First-principles data

Formula  Symmetry  Case  Theory  Remark  Result  experiment
BaNdBi₆  Fm3̄m, no. 225  -  r²SCAN+rVV10  4f levels left out  calculated energy band gap 0.00 eV  -
PbBi₂Nb₂S₄  R3̄m, no. 166  -  r²SCAN+rVV10  -  ΔHf -0.86 eV/atom  -
marcasite-type OsSb₂  -  temperature: 300  Boltzmann equation in PET-MAD, on a structure that the potential relaxed and DFT didn't  -  directionally averaged lattice contribution to the thermal conductivity at room temperature (MLFF + BTE) 20.67 W/(m·K); κL along the highest-κL direction (BTE, MLIP, 300 K) 23.30 W/(m·K); smallest principal value of the MLIP-based BTE lattice thermal conductivity tensor at room temperature 18.34 W/(m·K); lattice thermal conductivity anisotropy ratio κ_max/κ_min at room temperature (BTE, machine-learned potential) 1.27; mean phonon thermal conductivity κph at room temperature for isotopically pure material (Boltzmann transport, machine-learned force field) 21.21 W/(m·K); phonon ⟨Γ/ω⟩ at room temperature (MLIP, BTE) 0.3 %  -
InTeCl  P21/m  -  r²SCAN+rVV10  -  ρ 4.79 g/cc; cohesive energy (E_coh) 3.00 eV/atom  -
layered LiRhO₂  R3̄m, no. 166  -  HSE06  -  calculated energy band gap 3.36 eV  -
Sc4Au3In  Im-3m  -  r²SCAN  -  ρ 9.14 g/cc; energy above the lowest-energy combination of other phases 35 meV/atom; total density of states (TDOS) at EF 0.40 per eV per atom  -
BaCa₂Bi₂  Pnma, no. 62  -  r²SCAN+rVV10  -  net magnetization 0.00 Bohr magnetons per atom  -
LuCu₂Si₂  I4/mmm, no. 139  -  r²SCAN  -  cell volume per atom 15.0 Å³ per atom  -
Zr2MoO6F2  Cmm2  -  r²SCAN+rVV10  -  cell volume per atom 13.1 Å³ per atom  -
ScFeCoSn  F-43m  -  r²SCAN  -  cell volume per atom 15.4 Å³ per atom  -
WMoO₆  P2₁/m, no. 11  -  r²SCAN+D4  -  ΔHf -2.13 eV/atom  -
Sn₂S₃  R3̄, no. 148  -  r²SCAN+rVV10  -  ρ 4.43 g/cc; cohesive energy (E_coh) 3.65 eV/atom  Sn2S3 (ottemannite, Pnma): density = 4.806 g/cm³ (calculated from X-ray cell)
rhombohedral KNbO3  R3m  -  r²SCAN, averaged at 300 K  -  avg. mh* 2.02 m₀  -
Cu₃Si₅P₈  Pmm2, no. 25  -  r²SCAN  -  net magnetization 0.00 Bohr magnetons per atom  -
TaO2(ClO2)  P21  -  PBEsol  -  net magnetization 0.00 Bohr magnetons per atom  -
PbHgF4  P4/mmm  -  r²SCAN  -  energy above the lowest-energy combination of other phases 0 meV/atom  -